Computed values

InIBr2 (C2/m) / r2SCAN+rVV10 / shortest In–Br bond length: 2.70 Å / shortest In–I bond length: 2.89 Å